With DFT-LDA, we obtain for VW2Si2Ge (Cmmm, #65) (on the lattice of Ti2VSi2Ge) an electronic density of states near the Fermi level (within about 0.2 eV) of 0.692 states/eV per atom. Calculations on Ga3Ni3RuFe2Mn3 (Imm2, #44) with r2SCAN meta-GGA yield a net spin moment of 1.03 Bohr magnetons per atom. With DFT (PBEsol), we obtain for AlZnIrTi (F-43m, #216) (remark: doubtful) an average high-frequency dielectric constant of 27.55 and an orientationally averaged refractive index in the long-wavelength limit of 5.248. With MVS, we obtain for CdI2-type TiTe2 an electronic density of states near the Fermi level (within about 0.4 eV) of 0.448 states/eV per atom.